Within r2SCAN with HSE06 band edges, an antimony-on-germanium substitution (SbGe) in clinopyroxene CaMgGe2O6 (under the most favorable growth conditions for the defect) is found to have a midgap formation energy of 1.29 eV.

Ba2BiF8 [Imm2] was studied in r²SCAN, where its minimum Bi–F interatomic distance equals 2.13 Å and its minimum Ba–F interatomic distance equals 2.66 Å.